[rVV10] CdGeSe₂ [P4mm], on the lattice of CdSnSe2: calculated energy gap = 0.0 eV
[HSE06@PBE] inverse spinel Mg2SnO4 [Imma], +3% shear strain between [010] and [001]: calculated energy gap = 4.1 eV